Task: estimate the r2SCAN+U result for KNiFeF6 (P4mm).
Answer: density 3.57 g/cc and ΔE vs. competing phases 48 meV atom⁻¹